First-principles data

r²SCAN+rVV10 predicts that strontium yttrium silver selenide (SrYAgSe3) (space group #12) has an average Bader volume of Ag of 21.7 Å^3, an average Bader volume of Sr of 19.4 Å^3, an average Bader volume of Y of 15.1 Å^3 and an average Bader volume of Se of 32.9 Å^3.

r2SCAN meta-GGA predicts that the Ca-Ru-In compound CaRuIn5 (space group #123) has an average Bader volume of Ca of 14.1 Å^3, an average Bader volume of Ru of 22.1 Å^3 and an average Bader volume of In of 25.4 Å^3.